DFT results

Task: estimate the HSE12s result for the (11-20) surface of Ti (R-3m) (7.2 Å film) (remark: doubtful: it includes the strain energy of another functional's geometry).
Answer: surface energy per unit area 2.08 J m-2
Experimentally, Ti (phase not stated) has a mean surface energy of 1.7 J/m² (high temperature, printed temperature unit doubtful).

Q: What does r2SCAN+SOC give for Ta substituting for Zr (site 3 of 3) in HfZr5P6 (C2/m) (1 in 15) (remark: doubtful: it includes the strain energy of another functional's geometry)?
A: The substitutional energy is 2.13 eV.

Q: What does r²SCAN give for InAl3Sb3As (P1)?
A: The atomic volume is 29.0 Å³/atom.

Q: What does PET-MAD-S 1.6 (machine-learned potential) give for Al5P2As3 (C2) (remark: without LO-TO splitting)?
A: The ω_max(Γ) is 414 cm-1.

Task: estimate the r²SCAN result for Cu_Mg (next to 12 Co, 3 Mg and 1 Nb) in Mg3NbCo8 (P3m1) (substituted fraction x = 1/9).
Answer: substitutional energy 0.49 eV

Task: estimate the LDA result for the (100) face of CaRhGa3 (I4mm) (d_slab = 12.6 Å) (remark: doubtful: the cell's symmetry or starting geometry may have kept it from a lower structure).
Answer: average DOS within approximately ±0.2 eV of the Fermi level 0.538 states/eV per atom

Q: What does LDA give for neutral V_Ga (site 4 of 4) in Ga4AlP3As2 (Cm) (supercell size: 30 atoms, reference: pure elements) (remark: doubtful: it includes the strain energy of another functional's geometry)?
A: The energy of formation is 4.34 eV.

Q: What does HSE06 give for the (001) face of Au2GeBi2 (P-1) (d_slab = 9.0 Å) (remark: doubtful: it includes the strain energy of another functional's geometry)?
A: The surface energy per unit area is 0.46 J m-2.